Within band alignment in G0W0 (on r2SCAN's bands), the (110) surface of TlICl (space group I4/mmm) is found to have an ionisation energy of the most stable surface (G₀W₀) of 7.29 eV and an electron affinity χ at the G_0W_0 level of 3.98 eV.